First-principles data

β-Si3N4(0001) with 6.0 OH and 6.0 NH per nm², etch step (*N)Si(OH)3 + H2O(g) → *NH + Si(OH)4(g) (H2O breaking the last Si-N back bond, with a neighbouring group of the surface as the proton's relay; once the site has reacted with 2 H2O), 1.50 nm² cell; r²SCAN+rVV10 (remark: one edge is a state of the slab's back; the reference surface relaxed to a lower form; the surface is metastable, as it has a lower form); energy of the highest occupied state of the initial slab, referenced to vacuum -6.48 eV; vacuum-aligned LUMO level of the starting slab -1.83 eV; vacuum-aligned highest occupied level of the product slab, free of gaseous products -5.90 eV; position of the slab's lowest empty electronic level after the step and loss of any gaseous product (vacuum level set to zero) -1.26 eV
otherwise H-covered 4H-SiC(000-1), reaction F* + H* → HF(g) (recombinative desorption) at two neighbouring top atoms (C-F and C-H), 0.98 nm² cell; r²SCAN+rVV10 (remark: its k-points omit Γ, so the gap may be too wide); energy of the slab's highest occupied state with respect to vacuum prior to reaction -4.58 eV; E_LUMO − E_vac of the slab before reaction -1.41 eV; vacuum-aligned highest occupied eigenvalue of the slab in the final state without any gas-phase product -4.39 eV
a-SiO2 with F at an areal density of 4.1 × 10¹⁴ cm⁻², etch step (*O)2SiF2 + HCl(g) → (*O)SiClF2 + *OH (HCl breaking the Si-O back bond; once the site has reacted with 1 HF), reacting Si: initial d(Si-F) = 1.56, 1.57 Å, d(Si-O) = 1.60, 1.60 Å, 1.60 Å bond broken, 1.45 nm² supercell; r²SCAN+rVV10 (remark: one edge is a state of the slab's back; one patch of a glass that a learned potential made; one site of one small amorphous model; the surface is metastable, as it has a lower form); energy of the highest occupied state of the initial slab, referenced to vacuum -8.84 eV; vacuum-aligned LUMO level of the starting slab -2.33 eV
F/Si0.5Ge0.5(100)-(2×1) at a coverage of one F on each dimer atom, etch step F2(g) → F (on a further Si) + F (on the site's own Si), with the surface's Ge-Si and Si-Ge parted (the first reaction of F2 near the Si-Si back bond of (*Ge)(*Si)SiF2; once the site has reacted with 1 F2), at a site with one Si that starts bonded to F at 1.59, F at 1.59, Si at 2.34 and Ge at 2.38 Å, 1.22 nm² cell; r²SCAN+rVV10 (remark: its k-points omit Γ, so the gap may be too wide; one random arrangement of the alloy); energy of the highest occupied state of the initial slab, referenced to vacuum -7.05 eV; vacuum-aligned LUMO level of the starting slab -5.58 eV